First-principles data

Q: What does PET-MAD-S 1.6 (machine-learned potential) give for ordered ZnS₀.₂Se₀.₈ (I-4)?
A: The elastic modulus C44 is 41.94 GPa, the VRH Poisson's ratio is 0.290, the longitudinal sound velocity v_l (polycrystalline) is 4.536 km s⁻¹, the speed of sound (shear waves, polycrystal) is 2.467 km s⁻¹ and the θ_D from the mean sound velocity is 292.1 K.